{"compound": "C3O2", "space_group": "Cmce", "method": "HSE06+D3(BJ)", "theoretical direct gap E_g,dir [eV]": 4.835}
{"compound": "O3-CoNaO2", "method": "LDA (VWN)", "theoretical direct gap E_g,dir [eV]": 0.809}
{"compound": "Mg5Hg3S7Se", "space_group": "P3m1", "system": "+1% isotropic strain within the (0001) plane", "method": "PBE0@PBE", "theoretical direct gap E_g,dir [eV]": 2.189}
{"compound": "Ga2O3", "space_group": "Pnma", "system": "+2.25% uniaxial strain along [100], other dimensions held", "method": "HSE06+D3(BJ)", "theoretical direct gap E_g,dir [eV]": 3.406, "lab value": "unstrained Ga2O3 (β, C2/m): smallest direct gap 4.9 eV (ARPES)"}
{"compound": "Sn3Ba8GeP8", "space_group": "P1", "method": "AM05", "theoretical direct gap E_g,dir [eV]": 0.582}
{"compound": "CdBeSeTe", "space_group": "P3m1", "method": "PBE0", "theoretical direct gap E_g,dir [eV]": 2.897}
{"compound": "Al3InP4", "space_group": "Amm2", "system": "lattice fixed to that of GaAl3P4", "method": "GW (G0W0@HSE06)", "theoretical direct gap E_g,dir [eV]": 2.355}
{"compound": "BeAg2GeTe3S", "space_group": "P1", "system": "on the lattice of BeAg2SnTe3S", "method": "HSE06", "theoretical direct gap E_g,dir [eV]": 1.358, "median ħω of optical transitions [eV]": 4.735}
{"compound": "CaK2Cl4", "space_group": "I4/mmm", "system": "lattice fixed to that of K2CaBr4", "method": "r²SCAN", "theoretical direct gap E_g,dir [eV]": 5.205}
{"compound": "Al5As4Sb", "space_group": "I-4", "system": "[001] axis strained uniaxially by +2.25%", "method": "DD-r2SCANH", "theoretical direct gap E_g,dir [eV]": 2.405}
{"compound": "Sr4RaO5", "space_group": "C2/m", "method": "LDA (VWN)", "theoretical direct gap E_g,dir [eV]": 2.803}
{"compound": "PbRbGeO3F", "space_group": "P-6m2", "system": "lattice fixed to that of CsPbGeO3F", "method": "r2SCAN0", "theoretical direct gap E_g,dir [eV]": 5.661}
{"compound": "Ca2Cs4Cl4IBr3", "space_group": "Amm2", "method": "HSE06", "theoretical direct gap E_g,dir [eV]": 5.460}
{"compound": "Zn4Cd2MgTe7", "space_group": "R3m", "system": "+0.75% isotropic strain within the (0001) plane", "method": "BEEF-vdW", "theoretical direct gap E_g,dir [eV]": 0.873}
{"compound": "ZnSiP2", "space_group": "Aem2", "system": "on the lattice of ZnGeP2", "method": "GGA-PBEsol", "theoretical direct gap E_g,dir [eV]": 0.309, "lab value": "unstrained ZnSiP2 (I-42d): smallest direct gap 3.03 eV (80 K, thermoreflection)"}
{"compound": "Al2Ga4AsSb5", "space_group": "C2", "system": "-1% isotropic strain within the (001) plane", "method": "M06-2X", "theoretical direct gap E_g,dir [eV]": 3.379}
{"compound": "PbCdO3", "space_group": "R-3", "method": "B1WC", "theoretical direct gap E_g,dir [eV]": 1.090}
{"compound": "C6H6N2O2Te", "space_group": "P-1", "system": "-1% isotropic strain within the (001) plane", "method": "DD-r2SCANH", "theoretical direct gap E_g,dir [eV]": 4.191}
{"compound": "ZrMo2O8", "space_group": "P-3m1", "system": "+2% uniaxial strain along [11-20], other dimensions held", "method": "r2SCAN+rVV10", "theoretical direct gap E_g,dir [eV]": 3.564}
{"compound": "C4H12F4O2S2Sn2", "space_group": "P-1", "system": "pressure: 4.5 GPa", "method": "LDA", "theoretical direct gap E_g,dir [eV]": 3.705}
{"compound": "ZrTi2Pt3Si3", "space_group": "P3m1", "system": "+2% biaxial strain in the (0001) plane", "method": "M08-SO", "theoretical direct gap E_g,dir [eV]": 4.193}
{"compound": "WY6O12", "space_group": "R-3", "method": "GLLB-SC", "theoretical direct gap E_g,dir [eV]": 5.227}
{"compound": "HfSiO4", "space_group": "Cmmm", "system": "(010) in-plane biaxial strain of +2.4%, no out-of-plane cell relaxation", "method": "HSE06", "theoretical direct gap E_g,dir [eV]": 3.409, "hole eff. mass (directional harmonic avg.) [m₀]": 1.585, "mean biaxial stress (tension positive) [GPa]": 17.74}
{"compound": "InZnGeAs3", "space_group": "Cm", "system": "-3% isotropic strain within the (001) plane", "method": "HSE06", "remark": "doubtful", "theoretical direct gap E_g,dir [eV]": 0.404}